formula; space group; system; method; result
tungsten molybdenum oxide (WMoO₄); #187; -1% biaxial strain parallel to (0001); HSE06@PBE; theoretical smallest direct gap 2.125 eV
hafnium niobium oxide (HfNbO₄); #115; -; DFT-PBEsol; "D_calc 8.778 g/cc; average distance from each atom to its closest neighbor 2.055 Å; cell length a 3.548 Å; cell length c 5.039 Å; average distance from the Nb site to its 4 nearest neighbors 2.041 Å"